Simulation summary

(110) superlattice composed of the perovskites SrTiO<sub>3</sub> and SrSnO<sub>3</sub>, 1 and 1 cation planes in turn, stress-free, space group P21, pseudocubic axes a ≤ b by r²SCAN+rVV10 (remark: this method missed its lab check; omits the quantum motion that keeps real SrTiO3 non-polar) -> frequency of the soft mode polarized along a 117 cm⁻¹, soft TO mode frequency for E ∥ b 104 cm⁻¹, soft-mode frequency along the c axis 145 cm⁻¹, relative weight of the soft mode in the phonon part of the permittivity (E ∥ a) 0.20, fraction of the b-axis ionic permittivity due to the soft mode 0.14, c-axis soft-mode contribution normalized to the c-axis ionic dielectric constant 0.21
As vacancy near the interface of pseudomorphic In<sub>0.5</sub>Al<sub>0.5</sub>As on In<sub>0.5</sub>Ga<sub>0.5</sub>As(001), 9.5 Å into the In0.5Ga0.5As from interface 2, at a site bonded to 2 Ga + 2 In by HSE06 hybrid DFT (remark: one site in one model; one charge is only metastable; not converged with the cell's size; this method missed its lab check) -> ε(0/-1) − E<sub>VBM</sub>, In<sub>0.5</sub>Al<sub>0.5</sub>As 0.91 eV, E<sub>C</sub> − E<sub>t</sub> (0/-1, In<sub>0.5</sub>Al<sub>0.5</sub>As) 0.43 eV, ε(-1/-2) − E<sub>VBM</sub>, In<sub>0.5</sub>Ga<sub>0.5</sub>As 1.16 eV, E<sub>C</sub> − E<sub>t</sub> (-1/-2, In<sub>0.5</sub>Ga<sub>0.5</sub>As) -0.65 eV, ε(-1/-2) − E<sub>VBM</sub>, In<sub>0.5</sub>Al<sub>0.5</sub>As 1.38 eV, E<sub>C</sub> − E<sub>t</sub> (-1/-2, In<sub>0.5</sub>Al<sub>0.5</sub>As) -0.05 eV
amorphous SiO<sub>2</sub> bearing 4.1 fluorine atoms per square nanometer, C atom (bonded to 2 H, N and C) of intact adsorbed (3-aminopropyl)triethoxysilane, coverage 0.69 per nm² by PBEsol ΔSCF on r²SCAN+rVV10 geometries (remark: not checked against measurements; one small patch, and a learned potential made the glass; the surface is metastable, as it has a lower form) -> core-level C 1s binding-energy shift (relative to C bonded to 2 H, N and C in gaseous APTES) 0.86 eV
V_O near the a-La<sub>2</sub>O<sub>3</sub>/a-SiO<sub>2</sub> interface, 4.4 Å into the amorphous SiO2 from interface 1, at a site bonded to 2 Si by HISS (remark: one site in one model; includes a wider rearrangement of the stack; not converged with the cell's size; an unsure charge correction; the same calculation in HSE06 missed its lab check) -> defect effective U parameter centered on charge state +1 0.57 eV
fluorinated MgO(111), with 13.1 F per nm², reaction Mg* + F* + CH4(g) → Mg(CH3)* + HF(g) at a top Mg atom (originally bonded to 3 O and 3 F), 1.22 nm² cell by r²SCAN+rVV10 (remark: not checked against measurements) -> energy change on ligand uptake 3.18 eV
bare anatase TiO2(101), C atom (in C6H14N; bonded to H, N and 2 C; C-N 1.48 Å, C-C 1.53 Å) of the adsorbed product of the step SiH3* → SiH2* + H* (earlier: SiH3(NiPr2) dissociates at its bond to NiPr2), coverage 0.86 per nm² by HSE06 ΔSCF on r²SCAN+rVV10 geometries (remark: not checked against measurements; the product may have lower forms) -> core-level C 1s binding-energy shift (relative to C bonded to H, N and 2 C in gaseous SiH3(NiPr2)) -0.97 eV
amorphous In-Ga oxide (In:Ga = 1:2), In atom (with a share of the trapped electrons; neighbours O at 2.09, 2.14 and 2.22 Å; nearest metal In at 2.83 Å; 1.82 Å from the defect) at an O vacancy holding one H (charge -1; as H on metal; the missing O was bonded to 2 In and 2 Ga; nearest metals In at 1.8 Å, Ga at 2.0 Å, In at 2.1 Å, Ga at 2.5 Å and Ga at 3.7 Å) by LAK ΔSCF on r²SCAN geometries (remark: not checked against measurements; a learned potential made the glass; metals trap two of the electrons, and in HSE06 such forms are almost never as stable as charge +1; without the cell's charged background, about 0.2 eV higher per unit of positive charge) -> E<sub>B</sub>(In 3d) − ⟨E<sub>B</sub>(In 3d, defect-free film)⟩ -0.65 eV
a-In–Ga–Zn–O with cation ratio In:Ga:Zn = 2:3:1, O atom (of a hydroxyl; neighbours Zn at 2.01 Å (which has 5 O), Ga at 2.16 Å (5 O), In at 2.31 Å (5 O); H at 0.967 Å; 0.97 Å from the defect) at interstitial H (charge -1; as a hydroxyl; nearest metals Zn at 2.4 Å, In at 2.5 Å, In at 2.5 Å, Ga at 2.7 Å and Ga at 2.7 Å) by r2SCAN meta-GGA (remark: not checked against measurements; a learned potential made the glass; metals trap two of the electrons, and in HSE06 such forms are almost never as stable as charge +1; without the cell's charged background, about 0.2 eV higher per unit of positive charge; with the core hole its sign may differ) -> initial-state oxygen 1s core-electron binding energy minus its mean value in the film without defects 0.75 eV, O 1s binding energy shift without final-state effects, relative to the same atom in the absence of the defect 0.71 eV
ZnF2(110) with one added ZnF2 unit, ligand transfer F* + HCl → Cl* + HF, which hands Cl to the added Zn atom (originally bonded to 5 F), 1.65 nm² cell by transition-state theory on ωB97M-V//r²SCAN+rVV10 (remark: r2SCAN+rVV10 missed its lab check on barriers; the products lie above the transition state) -> log10 of the rate constant (s⁻¹) from the adsorbed state at 150 °C 11.5, log10 of the rate constant (s⁻¹) from the adsorbed state at 250 °C 11.6, log10 of the rate constant (s⁻¹) from the adsorbed state at 350 °C 11.7
interstitial hydrogen close to the interface of o-HfO<sub>2</sub>(100) with amorphous SiO<sub>2</sub>, 1.9 Å into the amorphous SiO2 from interface 1, bonded to 1 O at charge +1, bonded to 1 Si at charge -1 by HSE06 hybrid DFT (remark: one site in one model; the H stays a proton, with its electrons on the stack's own atoms; its depth differs with its charge; this method missed its lab check) -> defect effective U parameter centered on charge state 0 -3.17 eV
HfH(cyclo[CCHCHCHCH])Cp(NH) adsorbed on Hf/N-terminated HfN(100) by rev-vdW-DF2 -> net atoms-in-molecules (AIM) charge of the adsorbate -1.45 e, work-function difference between the surface with and without the adsorbate, one adsorbate per 1.54 nm² 0.44 eV, highest-frequency harmonic mode of the adsorbate 3449 cm⁻¹
HfF<sub>4</sub>(H<sub>2</sub>O)<sub>4</sub>(aq) + F⁻ = HfF<sub>5</sub>(H<sub>2</sub>O)<sub>2</sub>⁻ + 2 H<sub>2</sub>O by LC-ωPBE-D3(BJ)/SMD//B3LYP-D4 with no outer waters (remark: the same calculation in ωB97M-V/SMD missed its lab check; the method's mean absolute error on like measurements is 10.4 log units) -> log10 of the complex formation constant at 25 °C 20.7
wurtzite GaN (P63mc), N on Ga's site, charge +3, Cs symmetry, local vibrational mode: the 6th highest of 6, mostly of atoms other than the defect's N, in a phonon gap by r2SCAN meta-GGA -> mode KE fraction on an N neighbour at 1.40 Å from the defect N (higher value of 2 such neighbours) 0.33, fraction of the mode's kinetic energy on one N atom 1.31 Å from the defect N atom 0.23, mode KE fraction on an N neighbour at 1.40 Å from the defect N (lower value of 2 such neighbours) 0.13, fraction of the mode's kinetic energy on a nearby N atom 0.13, kinetic energy distribution (KED) fraction for the N atom in the defect 0.03
polar Pca2₁ phase of Hf<sub>0.5</sub>Zr<sub>0.5</sub>O<sub>2</sub> with 12.5 cat.% Y and 6.25 cat.% Mo, stress-free, one quasi-random Hf13Zr13Y4Mo2O64 cell, lowest unconstrained path found for polarization reversal in 32 formula units by r²SCAN+rVV10 (remark: the saddle is unconfirmed) -> transition-state cell volume normalised by the number of cation sites 34.50 Å³, calculated bandgap (at the transition state) 2.26 eV
pristine NiAl(110), ordered monolayer of the alkyne C6H10 (R-C≡CH → RCC* + ½ H2, R = butyl), 4.33 molecules per nm², 1 per cell by r²SCAN+rVV10 on rev-vdW-DF2 geometries (remark: not checked against measurements) -> monolayer formation energy per molecule from the uncoated substrate and the vapor (negative values favorable) -1.76 eV, work function of the unfunctionalized surface 4.90 eV
out-diffusion of hydrogen at the (111) face of palladium, the most weakly bound atom of an adsorbed layer of 15.1 H atoms/nm² (9 per cell), with the others left on the surface, from its most stable site 2.15 to 4.3 Å deep to that up to 2.15 Å deep by r²SCAN+rVV10 on rescaled rev-vdW-DF2 geometries (remark: not checked against measurements) -> overall energy barrier without zero-point correction 0.14 eV
amorphous In-Ga-O with In:Ga = 3:1, In atom (bonded to 5 O; 3.35 Å from the defect) at interstitial H (charge +1; as a hydroxyl; nearest metals In at 2.5 Å, In at 2.7 Å, In at 2.9 Å, In at 3.2 Å and In at 3.3 Å) by LAK on r²SCAN geometries (remark: such values missed their lab check, which had only other elements; a learned potential made the glass) -> C_Q (e²qQ/h) of ¹¹⁵In 210 MHz
the reaction HCOOH* → CHOH* + O* on Ir(211) precovered with 1.6 (MeCp) per nm², 1.82 nm² cell by RPBE//rev-vdW-DF2 (remark: not checked against measurements) -> ΔE<sub>rxn</sub> (species adsorbed separately) -0.61 eV
adjacent Fe_W–O_Se complex in free-standing monolayer 2H-WSe<sub>2</sub> by HSE06 hybrid DFT (remark: a hybrid suits the metal reservoir poorly; a lower bound, as the guest's own compounds aren't counted; not checked against measurements) -> formation energy E<sub>f</sub> (q = 0, W-rich, μ_Fe from bcc Fe, μ_O from O<sub>2</sub> gas) 0.17 eV, formation energy E<sub>f</sub> (q = 0, Se-rich, μ_Fe from bcc Fe, μ_O from O<sub>2</sub> gas) -0.80 eV
tetragonal P42/nmc Hf<sub>0.5</sub>Zr<sub>0.5</sub>O<sub>2</sub> co-doped with Y on 3.12% of cation sites and F on 1.56% of anion sites, stress-free, one quasi-random Zr16Hf15YO63F cell by DFT-LDA (remark: not checked against measurements) -> calculated bandgap (counting any defect levels) 4.13 eV
a-In–Ga–Zn–O with cation ratio In:Ga:Zn = 10:1:1, O atom (bonded to 3 In; to 4 In without the defect; 1.77 Å from the defect) at an O vacancy (charge +2; the missing O was bonded to 2 In and 1 Ga; nearest metals Ga at 2.1 Å, In at 2.4 Å, In at 2.4 Å, Zn at 2.9 Å and In at 3.5 Å) by r2SCAN meta-GGA (remark: not checked against measurements; a learned potential made the glass; without the cell's charged background, about 0.2 eV higher per unit of positive charge; with the core hole its sign may differ) -> initial-state oxygen 1s core-electron binding energy minus its mean value in the film without defects -0.24 eV, O 1s binding energy shift without final-state effects, relative to the same atom in the absence of the defect 0.28 eV
Zn on Ga's site near the interface of Si3N4 on the polar faces of GaN, 3.5 Å into the GaN from interface 1, the Ga face, (0001), of GaN against Si3N4 by TASK (remark: one site in one model; shallow levels aren't counted) -> charge state with minimum formation energy at the GaN VBM 0.00 e, stable charge state at the CBM of GaN -1 e
bare ruthenium (0001) substrate, band of the symmetric Ru-Si stretch of SiH bonded to three Ru (one mode per cell) at the reacting site before the step SiH3* → SiH2* + H* (earlier: SiH4 dissociates at its bond to H), 1.0 nm² cell by DFT (PBEsol) (remark: not checked against measurements; other bonds also changed, which the equation doesn't show) -> absolute IR intensity A per cell (E-field perpendicular to the surface) 3.6 km/mol
Dy2O3 (Ia-3), La on Dy's site, on the 8a site with 6 O neighbours at a mean 2.28 Å by r2SCAN meta-GGA (remark: this charge state isn't settled) -> Bader charge of the La atom in charge state +2 2.12 e